According to MACE-MPA-0 (machine-learned potential), ferroelectric lithium tantalate has a G_Hill of 83.51 GPa, a modulus of elasticity (Hill average) of 202.6 GPa, a stiffness matrix element C11 of 217.8 GPa, a stiffness matrix element C12 of 47.90 GPa, a stiffness matrix element C13 of 73.44 GPa and a stiffness matrix element C33 of 239.8 GPa. In the lab, it shows a shear modulus of 92.02 GPa (trigonal, 298 K, Hill average of measured adiabatic single-crystal elastic constants), a Young's modulus of 200 GPa (approximate value), a C11 of 228 GPa (single crystal, 298 K, constant field), a C12 of 47 GPa (trigonal, single crystal, constant electric field), a C13 of 81.2 GPa (single crystal, constant electric field) and a C33 of 275 GPa (trigonal, single crystal, constant electric field).

At the TM level, HgPdY (P-62m, hexagonal) (on the lattice of YPdTl) shows a calculated electronic band gap of 0.00 eV.

At the HSE06+D3 level, CFN (Imm2, orthorhombic) (at 2 GPa) shows an average volume per atom of 14.3 Å³/atom.

According to PET-OMat-S (machine-learned potential), Al₄CoGd₂Si₂ (I4/mmm, tetragonal) has a lowest ω_opt(Γ) (< 0 if imaginary) of 79.14 cm⁻¹.